formula & space group & system & theory & result \\
\hline
ScGaS3 & #62 & Sn on the Ga site (Sn(Ga)) & the study of a defect in HSE06 (with r²SCAN's lattice and size correction) & donor level below the CBM (HSE06) 0.97 eV; E_A − E_VBM of the defect (HSE06) 2.07 eV; distance of the deepest charge transition level from the closer band edge, calculated with HSE06 0.97 eV \\
Sc2O2Se & #194 & - & HSE06 & computed band gap 2.2 eV \\
WTeS & #36 & - & r²SCAN+rVV10 & atomic volume 22 Å³/atom \\
Ag3GeO4 & P-43n & - & r²SCAN & atomic volume 14 Å³/atom \\